HgO8S2Sr in R-3; DFT-HSE06; electron effective mass: 0.86 m_e
Fr3Lu2S6Y in C2/m, under 2 GPa; DFT-r2SCAN; hole mass (harmonic mean over directions): 0.566 m_e
N8Si5Sn in Pm, shear strain of +2.25% between the [010] and [001] directions; DFT-r2SCAN; hole mass (harmonic mean over directions): 1.220 m_e; median energy of the optical transitions: 9.905 eV; energy relative to the unstrained cell: 1.638 meV/atom; shear stress: 2.052 GPa
CaNiO in P42/mmc; DFT-HSE06; formation energy: -1.59 eV/atom